DFT results

praseodymium-doped tetragonal ZrO2 (space group P42/nmc) with Pr on 12.5% of its cation sites and compensating vacancies on 3.12% of its O sites, zero pressure, one Zr28Pr4O62 SQS by r2SCAN+rVV10 → Born effective charge Z* of Pr (average) 4.19 e, Born effective charge Z* of Zr (average) 5.40 e, Born effective charge Z* of O (average) -2.71 e